## the reaction CH* → C* + H* on Al/Cu-terminated θ-CuAl2(101)
rev-vdW-DF2 results
remark: this method missed its lab check
E_TS − E_IS, with the adsorbed reactant as initial state: 1.31 eV

## the reaction CHC(O)CHCO* → CC(O)CHCO* + H* on Rh(100)
rev-vdW-DF2 results
remark: this method missed its lab check
E_TS − E_IS, with the adsorbed reactant as initial state: 0.68 eV

## reaction IrCl(CO)3* → Ir(CO)3* + Cl* on Si-terminated IrSi(011) (axes b < a < c) precovered with 19.1 Ir per nm², 1.57 nm² cell
rev-vdW-DF2 results
remark: this method missed its lab check on clean surfaces' barriers; an adsorbed state may be short-lived; it may split as it lands
E_TS − E_IS, with the adsorbed reactant as initial state: 0.12 eV

## reaction Ru(PhEt)(chd)* → Ru(cyclo[CH2CHCHCHCHCH])(PhEt)* + H* on Ru(10-15) precovered with 11.8 H per nm², 1.69 nm² cell, PhEt: ethylbenzene, chd: 1,3-cyclohexadiene
r²SCAN+rVV10//rev-vdW-DF2 results
remark: the same calculation in rev-vdW-DF2 missed its lab check on clean surfaces' barriers; an adsorbate's ring lies on the surface, and has nearly left its metal; the barrier may be too low, as DFT didn't follow the whole path
E_TS − E_IS, with the adsorbed reactant as initial state: 0.41 eV